Computed values

a free-standing (001) film of 6 cation layers cut from monoclinic (P21/c) ZrO2, 2×1 cell, bare, doped with 1 Al for Zr and 1 interstitial H per 54 Å² cell, dopants in the outermost cation layer by r²SCAN on r²SCAN+rVV10 geometries (remark: not checked against measurements; includes a lasting rearrangement of the host) -> E_sol (from α-Al2O3 and H2O, releasing m-ZrO2) -0.786 eV per Al, doping-induced shift of the dopant-side vacuum level relative to the far-side vacuum level -0.62 eV